At the GGA-PBEsol level, Ag2HfS2Se in C2/m shows a volume of 21.6 Å³ per atom.
According to r²SCAN, TiPdSi in P-62m has a volume of 14.8 Å³ per atom.
According to GGA-PBEsol, Au4Cu2ZrPbTe8 in Amm2 has a volume of 29.9 Å³ per atom.
At the r²SCAN level, EuCd2Sb2 in P-3m1 shows a volume of 29.9 Å³ per atom.
At the GGA-PBEsol level, V4AuAlC2 in P-6m2 shows a volume of 11.9 Å³ per atom.
According to GGA-PBEsol, W3Co2Al3 in P-62m has a volume of 14.1 Å³ per atom.
At the r²SCAN level, Zn3NiO4 in Cmmm (remark: not the ground state) shows a volume of 9.6 Å³ per atom.
According to r²SCAN, Co5Cu3Al2 in Pm (remark: doubtful) has a volume of 11.8 Å³ per atom.
At the PET-OMAD-S (machine-learned potential) level, TaW2Ga4 in C2/m shows a volume of 15.3 Å³ per atom.
According to r²SCAN, Rb2MoWBr12 in R-3m has a volume of 33.6 Å³ per atom.
At the PET-MAD-S 1.6 (machine-learned potential) level, LaPtInGa2 in P4/nmm shows a volume of 21.5 Å³ per atom.
At the GGA-PBEsol level, NaHg2GaO4 in I-42m shows a volume of 15.3 Å³ per atom.
According to r²SCAN, ScTiNi4Al2 in P4/mmm has a volume of 13.0 Å³ per atom.
At the r²SCAN level, half-Heusler NbCoGe shows a volume of 15.2 Å³ per atom.
According to r²SCAN, TaAu5 in C2/m has a volume of 17.6 Å³ per atom.
At the r²SCAN+rVV10 level, NbMoSi in Pnma shows a volume of 15.4 Å³ per atom.
According to SevenNet-0+D3(BJ) (machine-learned potential), Ba3PbO4 in P4mm has a volume of 20.0 Å³ per atom.
According to HSE, Ti4Zn2Al3Ga3 in Cm has a volume of 15.4 Å³ per atom.
According to GGA-PBEsol, Ir4Co6AgRh in Fmm2 has a volume of 12.5 Å³ per atom.
According to r²SCAN, Cd4ZnSe5 in I-4 has a volume of 27.5 Å³ per atom.
According to PET-MAD-S 1.6 (machine-learned potential), La4MgIn3 in R-3m has a volume of 31.0 Å³ per atom.
At the SOGGA level, La8CoPd3 in R-3m shows a volume of 28.5 Å³ per atom.
According to HSE, Al3N2As in Cmc21 has a volume of 13.4 Å³ per atom.
At the r²SCAN level, CdHgZn6Te7Se in Cm shows a volume of 29.4 Å³ per atom.